NbSe2, freestanding sheet by DFT (LDA) => DOS near EF (about ±0.2 eV) 0.877 states/eV per atom
L12 Pt3Ag by rVV10 (remark: doubtful) => mean Fermi velocity ⟨vF⟩ 3.667 10⁵ m/s